Computed values

[LAK ΔSCF on r2SCAN geometries] amorphous In-Ga oxide (In:Ga = 1:5), Ga atom (neighbours O at 1.87, 1.89, 1.96, 1.97 and 2.03 Å; nearest metal Ga at 2.97 Å; 3.92 Å from the defect) at an O vacancy (charge +2; the missing O was bonded to 3 Ga; nearest metals Ga at 2.1 Å, Ga at 2.4 Å, Ga at 3.0 Å, Ga at 3.1 Å and Ga at 3.6 Å) (remark: not checked against measurements; a learned potential made the glass; includes a lasting rearrangement of the glass; without the cell's charged background, about 0.2 eV higher per unit of positive charge): Ga 2p chemical shift in binding energy, referenced to the average of all Ga sites in the defect-free film = -0.36 eV
[LAK ΔSCF on r2SCAN geometries] Ga2O3 in the amorphous phase, Ga atom (with a share of the trapped electrons; neighbours O at 1.91, 1.91 and 1.94 Å; nearest metal Ga at 2.45 Å; 1.66 Å from the defect) at an O vacancy holding one H (charge -1; as H on metal; the missing O was bonded to 3 Ga; nearest metals Ga at 1.5 Å, Ga at 1.7 Å, Ga at 2.0 Å, Ga at 3.1 Å and Ga at 3.3 Å) (remark: not checked against measurements; a learned potential made the glass; metals trap two of the electrons; without the cell's charged background, about 0.2 eV higher per unit of positive charge): Ga 2p chemical shift in binding energy, referenced to the average of all Ga sites in the defect-free film = -0.73 eV
[r2SCAN ΔSCF] amorphous Ga-Zn oxide (Ga:Zn = 5:1), Ga atom (with a share of the trapped electrons; neighbours O at 1.88, 1.95, 2.03 and 2.09 Å; nearest metal Ga at 2.41 Å; 2.56 Å from the defect) at interstitial H (charge -1; as a hydroxyl; nearest metals Ga at 2.4 Å, Ga at 2.6 Å, Ga at 2.7 Å, Zn at 3.0 Å and Ga at 3.2 Å) (remark: not checked against measurements; a learned potential made the glass; metals trap two of the electrons; without the cell's charged background, about 0.2 eV higher per unit of positive charge): Ga 2p chemical shift in binding energy, referenced to the average of all Ga sites in the defect-free film = -0.58 eV
[HSE06 ΔSCF on r2SCAN geometries] amorphous phase of In-Ga-Zn-O with 2:3:1 cation stoichiometry, Ga atom (neighbours O at 1.86, 1.87 and 1.87 Å; H at 1.64 Å; nearest metal Ga at 3.01 Å; 1.64 Å from the defect) at interstitial H (charge -1; as H on metal; nearest metals Ga at 1.6 Å, In at 1.9 Å, Ga at 2.9 Å, In at 3.3 Å and Ga at 3.4 Å) (remark: not checked against measurements; a learned potential made the glass; usually not the lowest form at this charge; includes a lasting rearrangement of the glass; without the cell's charged background, about 0.2 eV higher per unit of positive charge): Ga 2p chemical shift in binding energy, referenced to the average of all Ga sites in the defect-free film = 0.07 eV
[HSE06 ΔSCF] SiO2/GaN(1-100), Ga atom (bonded to 1 O at 1.84 Å, 2 N at 2.00 to 2.03 Å and 1 Ga at 2.61 Å; 1.8 Å from the defect's centre; 0.8 Å into the GaN from the interface) at an N vacancy (charge -1; 0.6 Å into the GaN from the interface) in a stack (remark: atoms' shifts narrowly missed their lab check; one small model of the interface): defect-induced shift in the Ga 2p binding energy of the same atom = -1.17 eV
[r2SCAN ΔSCF] amorphous oxide of Ga and Zn in the atomic ratio 1:1, Ga atom (neighbours O at 1.85, 1.88, 1.92 and 2.19 Å; H at 1.61 Å; nearest metal Ga at 2.86 Å; 1.61 Å from the defect) at an O vacancy holding two H (charge 0; as two H on metals; the missing O was bonded to 2 Ga and 1 Zn; nearest metals Ga at 1.8 Å, Ga at 1.9 Å, Zn at 2.4 Å, Zn at 2.6 Å and Ga at 3.4 Å) (remark: not checked against measurements; a learned potential made the glass; includes a lasting rearrangement of the glass): Ga 2p chemical shift in binding energy, referenced to the average of all Ga sites in the defect-free film = 0.04 eV
[r2SCAN ΔSCF] amorphous oxide of In and Ga in the atomic ratio 2:1, Ga atom (with a share of the trapped electrons; neighbours O at 1.90, 2.00 and 2.06 Å; H at 1.79 Å; nearest metal In at 2.75 Å; 1.5 Å from the defect) at an O vacancy holding one H (charge -1; as H on metal; the missing O was bonded to 2 In and 1 Ga; nearest metals Ga at 1.5 Å, In at 2.0 Å, In at 2.6 Å, In at 3.2 Å and Ga at 3.2 Å) (remark: not checked against measurements; a learned potential made the glass; it may ionize in a larger cell; metals trap two of the electrons, and in HSE06 such forms are almost never as stable as charge +1; without the cell's charged background, about 0.2 eV higher per unit of positive charge): Ga 2p chemical shift in binding energy, referenced to the average of all Ga sites in the defect-free film = -0.66 eV
[HSE06 ΔSCF on r2SCAN geometries] amorphous oxide of Ga and Zn in the atomic ratio 2:1, Ga atom (with a share of the trapped electrons; neighbours O at 1.89, 1.91 and 1.95 Å; nearest metal Ga at 2.47 Å; 4.14 Å from the defect) at interstitial H (charge -1; as a hydroxyl; nearest metals Ga at 2.5 Å, Ga at 2.7 Å, Ga at 3.1 Å, Ga at 3.3 Å and Ga at 3.3 Å) (remark: not checked against measurements; a learned potential made the glass; metals trap two of the electrons; includes a lasting rearrangement of the glass; without the cell's charged background, about 0.2 eV higher per unit of positive charge): Ga 2p chemical shift in binding energy, referenced to the average of all Ga sites in the defect-free film = -0.04 eV
[LAK ΔSCF on r2SCAN geometries] amorphous InGaZnO4 quenched at 270 K/ps, metal with a share of the trapped electrons at an O vacancy holding one H (charge -1; with two electrons trapped on metals) (remark: not checked against measurements; a learned potential made the glass; without the cell's charged background, about 0.2 eV higher per unit of positive charge; most sites may ionize in a larger cell; some sites include a lasting rearrangement of the glass; most sites are probably less stable than at charge +1): Ga 2p core-level shift (CLS) averaged over 7 Ga sites and referenced to the mean Ga binding energy in the defect-free film = -0.78 eV, min. ΔBE(Ga 2p) (7 Ga sites, vs. mean Ga BE of the defect-free film) = -1.50 eV, shift in Ga 2p core-electron binding energy (ΔCEBE) from the Ga average of the film without defects, maximum of 7 gallium sites = -0.31 eV
[LAK ΔSCF on r2SCAN geometries] amorphous oxide of In and Ga in the atomic ratio 1:1, Ga atom (neighbours O at 1.85, 1.86, 1.86, 2.04 and 2.15 Å; nearest metal Ga at 2.94 Å; 2.53 Å from the defect) at interstitial H (charge +1; as a hydroxyl; nearest metals Ga at 2.5 Å, In at 2.6 Å, In at 2.9 Å, Ga at 3.1 Å and Ga at 3.2 Å) (remark: not checked against measurements; a learned potential made the glass; without the cell's charged background, about 0.2 eV higher per unit of positive charge): Ga 2p chemical shift in binding energy, referenced to the average of all Ga sites in the defect-free film = -0.01 eV
[HSE06 ΔSCF on r2SCAN geometries] wurtzite AlN (P63mc), Ga on Al's site next to a vacancy of N, charge +3, atom: Ga with 3 N at 1.86 to 1.87 Å, part of the defect (remark: such values missed their lab check, which had only other elements): Ga 2p XPS chemical shift vs. Ga on the Al site (q = 0) = 2.38 eV